{"compound": "a-SiO2 with a surface Si-CH3 concentration of 4.1 × 10¹⁴ cm⁻²", "system": "etch step (*O)3Si(CH3) + HF(g) + H2O(g) → (*O)2SiF(CH3) + *OH + H2O(g) (HF breaking the Si-O back bond, with H2O as the proton's relay), initial coordination shell of the reacting Si: 3 O at 1.61, 1.64 and 1.66 Å plus 1 C at 1.84 Å, scissile bond 1.66 Å, supercell area 1.45 nm²", "method": "HSE06-D3(BJ)//r2SCAN+rVV10", "remark": "not checked against measurements; one patch of a glass that a learned potential made; one site of one small amorphous model", "coadsorption energy E_coads of both reactant molecules (negative = bound) [eV]": -1.07, "reaction energy E_rxn (separated reactants to separated products, best of the sites sampled) [eV]": -1.81}